Computed values

Within RPBE on rescaled r2SCAN geometries, chlorine trapped by the aluminum vacancy in niobium trialuminide (space group I4/mmm, #139) (lowest-energy Al site, Cl coordinated by 4 Nb and 8 Al, vacancy formation energy included, Cl from HCl releasing H2, Al referenced to the pure element) (remark: not checked against measurements) is found to have a solution energy (without zero-point energy) of 4.10 eV and a solution energy (with zero-point energy from r2SCAN) of 4.08 eV.
A C atom (in C2H5Zn; bonded to 2 H, C and Zn) of the adsorbed product of the step O-H* + ZnEt2 → O-ZnEt* + C2H6 on ZrO2(-111) (monoclinic, hydroxylated, 2.3 terminal OH + 2.3 bridging OH + 2.3 H2O per nm²) (adsorption density 0.75 nm⁻²) was studied in r2SCAN+rVV10 (remark: the product may have lower forms), where its bond length C-H equals 1.10 Å, its bond length C-C equals 1.53 Å, its bond length C-Zn equals 1.96 Å and its height above the adsorbate-free surface's top heavy atom equals 1.6 Å.
An In atom (neighbours O at 2.01, 2.10, 2.12 and 2.65 Å; nearest metal In at 3.09 Å; 2.46 Å from the defect) with the most spin in its sphere at an O vacancy holding one H (charge 0; as H on metal; the missing O was bonded to 4 In; nearest metals In at 2.4 Å, In at 2.5 Å, In at 2.5 Å, In at 2.5 Å and In at 2.6 Å) in amorphous In2O3 was studied in HSE06 on r2SCAN geometries (remark: not checked against measurements; a learned potential made the glass; it may ionize in a larger cell; this method's Ga and In couplings were 30 to 70% too small in two measured radicals; the isotropic part lacks core polarization; this form is never the stable one in HSE06), where its isotropic ¹¹⁵In hyperfine coupling equals 3496 MHz, its principal ¹¹⁵In hyperfine value (smallest in size) equals 3409 MHz, its principal ¹¹⁵In hyperfine value (middle in size) equals 3413 MHz and its principal ¹¹⁵In hyperfine value (largest in size) equals 3665 MHz.
Within B3LYP-D4/C-PCM, the solution-phase Si-Si bond oxidation of SiH(SiH3)2-SiH3 (Si cluster model, oxidizer: H2O2, solvent: water) (one-step oxidation at an etchant concentration of 1 mol/L, without further explicit waters) (remark: this method missed its lab check) is found to have a Gibbs energy rise at 25 °C (between the two points that set ωB97M-V's barrier) of 168.0 kJ/mol.
Within r2SCAN+rVV10, the etch step (*C)3Si• + Cl2(g) → (*C)3SiCl + Cl(g) (the dangling bond taking Cl from Cl2) on hydrogen-terminated 4H-SiC(0001) with one Si-H bond per top-layer Si atom (cell area 0.98 nm²) (remark: not checked against measurements; on the hexagonally stacked one of this polytype's two terraces) is found to have a desorption energy of the gaseous product of 0.27 eV.
A gain peak (mostly the antisymmetric deformation of CH3 bonded to N; the lower in wavenumber of 2 such) in the infrared difference spectrum (after less before, reacting groups only, field normal to the surface, 20 cm-1 line width) of the step O-H* + Mo(NMe2)4 → O-Mo(NMe2)3* + HNMe2 on α-cristobalite SiO2(101) surface with 4.9 single silanol groups per nm² (1.6 nm² surface cell) was studied in r2SCAN+rVV10 (remark: not checked against measurements; the product may have lower forms), where its infrared intensity gained (per cell, as that of one line of the same height) equals 14 km/mol.
A surface O atom (bonded to 2 Ti, and to Hf of the adsorbate; 0.1 Å above the adsorbate-free surface's top heavy atom; one of 2 alike) beside intact adsorbed HfI4 on bare TiO2 anatase (101) surface (adsorption density 0.86 nm⁻²) was studied in r2SCAN on r2SCAN+rVV10 geometries, where its Bader charge of O (ground state) equals -1.22 e and its Bader charge of O (with the core hole, counting its charge) equals -0.78 e.
solid In2(C4H7O3)2(Me)4 (C4H7O3 has SMILES COC(=O)C(C)[O-]) (molecular crystal, space group P1, 1 formula unit per primitive cell) was studied in rev-vdW-DF2, where its density equals 1.779 g/cm³ and its lowest optical phonon wavenumber at Γ equals 40 cm-1.